Computed values

| Compound | Space group | Case | Theory | Remark | Result |
|---|---|---|---|---|---|
| bilayer of MoSSe (S-Mo-Se from the bottom) on MoSSe (Se-Mo-S from the bottom) with its upper layer shifted 7/12 of the cell's long diagonal from AbA AcA stacking | - | sites lettered from the bottom, anions in capitals, AbA BaB is at 1/3 | r2SCAN+rVV10 | not checked against measurements | ΔE relative to AbA BaB stacking 15.45 meV per unit cell; van der Waals gap (distance between facing atomic planes) 3.158 Å |
| amorphous HfO2 with 6.7×10¹⁴ OH/cm² | - | reaction Ru(tmm)(CO)3 → Ru(tmm)(CO)2* + CO (Ru(tmm)(CO)3 = tricarbonyl(trimethylenemethane)ruthenium) at a full inhibitor layer of ethanol (bound by EtOH + OH* → C2H5O* + H2O; 5.9 per nm²), less one molecule per cell,, 1.19 nm² supercell | r2SCAN+rVV10 | one patch of a glass that a learned potential made | QTAIM charge of the reacting O atom at the transition state -1.30 e; QTAIM charge of the reacting Ru atom at the transition state 0.85 e; QTAIM charge of the reacting C atom at the transition state 1.06 e |
| the reaction PH3* → PH2* + H* on Al/Ni-terminated NiAl(110) | - | - | harmonic transition-state theory on rev-vdW-DF2 | this method missed its lab check on barriers | log10(k_f/s⁻¹) at 200 °C 10.1; log10(k_f/s⁻¹) at 300 °C 10.5; log10(k_f/s⁻¹) at 400 °C 10.7; log10(k_rev/s⁻¹) at 300 °C, per site at unit coverages 7.9; log₁₀ of the surface reaction probability per collision from the gas phase at 300 °C 0.0 |
| orthorhombic Si2ON2 | Cmc21 | Cr_i center | r2SCAN meta-GGA | this charge state isn't settled | net atomic charge of Cr from Bader analysis, defect charge state -1 0.82 e; net atomic charge of Cr from Bader analysis, defect charge state -3 0.24 e |
| the reaction CCCHCHCC* + O* → CCCHCCC* + OH* on Mo(321) | - | - | rev-vdW-DF2 | not checked against measurements | energy of reaction with all species adsorbed separately 0.86 eV |
| wurtzite AlN with Sr on 4.17% of the cation sites and Sn on 4.17% of the cation sites | - | stress-free, one quasi-random Al44Sr2Sn2N48 cell, single domain | r2SCAN+rVV10 | not checked against measurements | elastic stiffness constant C11 363 GPa; elastic stiffness constant C12 134 GPa; elastic stiffness constant C13 108 GPa; elastic stiffness constant C33 345 GPa; elastic stiffness constant C44 107 GPa |
| amorphous InGaZnO4 (cooled at 270 K/ps) | - | hydroxyl's O at an O vacancy holding two H (charge +2) | r2SCAN meta-GGA | such values missed their lab check; a learned potential made the glass; some sites include a lasting rearrangement of the glass | mean abs(C_Q) of ¹⁷O over 8 sites 5.38 MHz; ¹⁷O C_Q magnitude (min of 8 sites) 4.12 MHz; ¹⁷O C_Q magnitude (max of 8 sites) 6.17 MHz; variability (1 SD) in the magnitude of the ¹⁷O QCC (C_Q) across 8 sites 0.75 MHz |
| gas-phase reaction Pd(PMe3)4 → Pd(PMe3)3 + PMe3 | - | - | PBE0-D3(BJ) | not checked against measurements | bond dissociation enthalpy (BDE) at 298 K 91.5 kJ/mol; reaction entropy change at 298 K, 1 bar 211 J/(mol K) |